Calculated properties

| Compound | Symmetry | Functional | Remark | Energy of formation [eV/atom] |
|---|---|---|---|---|
| Pb<sub>4</sub>C<sub>3</sub>Ge | P-43m | PBE | - | 1.25 |
| Mg<sub>3</sub>Cu<sub>5</sub>S<sub>7</sub>Se | P3m1 | PBEsol | - | -0.59 |
| Sn<sub>3</sub>VS<sub>8</sub> | Pmm2 | LDA | doubtful: it includes the strain energy of another functional's geometry | -0.38 |
| ordered Zr<sub>0.5</sub>Hf<sub>0.5</sub>Si | Pmmn | PBE | doubtful: it includes the strain energy of another functional's geometry | -0.50 |
| YSb<sub>5</sub>O<sub>12</sub> | R-3m | PBE | doubtful: it includes the strain energy of another functional's geometry | -1.43 |
| GaAl7 | P4/mmm | PBEsol | - | 0.00 |
| ordered Mg<sub>0.75</sub>Cd<sub>0.25</sub>F<sub>2</sub> | C2/m | PBE | - | -3.16 |
| MnCoFe<sub>6</sub> | R-3m | PBEsol | - | 0.03 |
| MoNbS<sub>4</sub> | P-6m2 | r2SCAN | doubtful: it includes the strain energy of another functional's geometry | -1.08 |
| KNbSe<sub>3</sub> | R3m | LDA | - | -0.85 |
| ZrTiN2 | P4/mmm | LDA | - | -2.10 |
| ScGe<sub>2</sub>SbSe<sub>5</sub> | P3m1 | LDA | - | -0.69 |
| MnPbO<sub>4</sub> | Cmmm | PBE | - | -1.16 |
| Na2Cu2TeO6 | C2/m | r2SCAN+rVV10 | doubtful: it includes the strain energy of another functional's geometry | -1.31 |
| CoPtPdNi | Cmmm | PET-OMat-S (machine-learned potential) | - | 0.01 |
| La<sub>2</sub>In<sub>3</sub>Sn<sub>2</sub>Pb | Pmmm | PET-MAD-S 1.6 (machine-learned potential) | - | -0.61 |